Simulation summary

NbNi6Si (Pm-3m) by DFT (PBEsol) => calculated bandgap 0.00 eV
MgIr2S4 (Fd-3m) by hybrid DFT (HSE06) => calculated bandgap 2.26 eV